DFT results

With r2SCAN, against HSE06's band edges, we obtain for H at an interstitial site (H_i) in Pb5Zr2Ti3O15 [No. 25] a defect's donor level, below the conduction-band bottom of 0.68 eV, a defect's deepest level, from the nearer band edge of 0.68 eV, a defect's acceptor level, above the valence-band top of 2.68 eV and a formation energy of interstitial H⁺ at the valence-band top of -1.33 eV.

With a hydrogen-like model (on r2SCAN's band mass), we obtain for interstitial Al in HgCdSeS [R3m] (remark: a hydrogen-like estimate) a defect's donor level, below the conduction-band bottom of 0.00 eV and a defect's deepest level, from the nearer band edge of 0.04 eV.

Calculations on Mg at an interstitial site (Mg_i) in BaZn2O3 [No. 71] with r2SCAN, against HSE06's band edges yield a defect's donor level, below the conduction-band bottom of 0.39 eV and a defect's deepest level, from the nearer band edge of 0.39 eV.

With r2SCAN+rVV10, against HSE06's band edges, we obtain for Ni at an interstitial site (Ni_i) in B2C18O4F12 [No. 14] a defect's donor level, below the conduction-band bottom of 0.34 eV and a defect's deepest level, from the nearer band edge of 0.34 eV.

With r2SCAN, against HSE06's band edges, we obtain for F at an interstitial site (F_i) in CuHg2AlS4 [No. 82] a defect's donor level, below the conduction-band bottom of 0.81 eV, a defect's acceptor level, above the valence-band top of 0.61 eV and a defect's deepest level, from the nearer band edge of 0.61 eV.

With r2SCAN, against HSE06's band edges, we obtain for Fe on B's site in zinc-blende BP [F-43m] a defect's donor level, below the conduction-band bottom of 1.23 eV, a defect's acceptor level, above the valence-band top of 1.67 eV and a defect's deepest level, from the nearer band edge of 0.73 eV.

With r2SCAN, against HSE06's band edges, we obtain for a Bi atom occupying a Si lattice site (Bi_Si) in AgCuHgSiSe4 [No. 82] a defect's donor level, below the conduction-band bottom of 0.34 eV, a defect's deepest level, from the nearer band edge of 0.34 eV, a peak of the defect's emission of 0.38 eV and a defect's classical barrier to capture of 0.30 eV.

With a hydrogen-like model (on r2SCAN's band mass), we obtain for the Cu self-interstitial (Cu_i) in Cu2CdSnSe3S [No. 8] (remark: a hydrogen-like estimate) a defect's donor level, below the conduction-band bottom of 0.01 eV and a defect's deepest level, from the nearer band edge of 0.01 eV.

With r2SCAN+rVV10, against HSE06's band edges, we obtain for the Cd self-interstitial (Cd_i) in CdGa4Sb4S [No. 160] a defect's donor level, below the conduction-band bottom of 0.28 eV and a defect's deepest level, from the nearer band edge of 0.28 eV.

Calculations on Cl at an interstitial site (Cl_i) in IrN2 [No. 14] with a hydrogen-like model (on r2SCAN's band mass) (remark: a hydrogen-like estimate) yield a defect's donor level, below the conduction-band bottom of 0.07 eV.

With a hydrogen-like model (on r2SCAN's band mass), we obtain for Mg at an interstitial site (Mg_i) in YAl2N3 [No. 36] (remark: a hydrogen-like estimate) a defect's donor level, below the conduction-band bottom of 0.05 eV and a defect's deepest level, from the nearer band edge of 0.21 eV.

Calculations on a Sn atom occupying a vanadium lattice site (Sn_V) in Ba2V2O7 [No. 2] with r2SCAN, against HSE06's band edges yield a defect's donor level, below the conduction-band bottom of 3.65 eV, a defect's acceptor level, above the valence-band top of 1.50 eV, a defect's deepest level, from the nearer band edge of 1.50 eV, a peak of the defect's emission of 2.90 eV and a defect's classical barrier to capture of 2.54 eV.

With r2SCAN, against HSE06's band edges, we obtain for a vanadium atom occupying a Si lattice site in BeCdSi2As4 [No. 82] a defect's donor level, below the conduction-band bottom of 1.70 eV, a defect's acceptor level, above the valence-band top of 0.47 eV and a defect's deepest level, from the nearer band edge of 0.47 eV.

With r2SCAN, against HSE06's band edges, we obtain for a Hg atom occupying an Al lattice site (Hg_Al) in ScAl3N4 [No. 8] a defect's donor level, below the conduction-band bottom of 4.30 eV, a defect's acceptor level, above the valence-band top of 1.38 eV, a defect's deepest level, from the nearer band edge of 1.38 eV, a peak of the defect's emission of 3.21 eV and a defect's classical barrier to capture of 5.84 eV.

Calculations on interstitial Ag in Hg2ZnSe3 [Cc] with a hydrogen-like model (on r2SCAN+rVV10's band mass) (remark: a hydrogen-like estimate) yield a defect's donor level, below the conduction-band bottom of 0.00 eV and a defect's deepest level, from the nearer band edge of 0.00 eV.

Calculations on P at an interstitial site (P_i) in BaGa2Sb2 [No. 62] with r2SCAN+rVV10, against HSE06's band edges yield a defect's donor level, below the conduction-band bottom of 0.26 eV, a defect's acceptor level, above the valence-band top of 0.21 eV and a defect's deepest level, from the nearer band edge of 0.21 eV.